Computed values

monoclinic Na2BiSbO4 in No. 5 by LDA (remark: doubtful: it includes the strain energy of another functional's geometry) → formation energy referenced to the C2/c phases of NaBiO2 and NaSbO2 -2.465 meV/atom